{"formula": "NbP(1 1 0) surface", "sg": "I4₁md, No. 109", "case": "8.2 Å thick layer", "xc": "r2SCAN", "surface energy γ [J/m2]": 2.3}
{"formula": "FeCo2Ni3", "sg": "C2/m", "case": "(100) surface, 8.0 Å film", "xc": "LDA", "remark": "doubtful: it includes the strain energy of another functional's geometry", "surface energy γ [J/m2]": 2.6}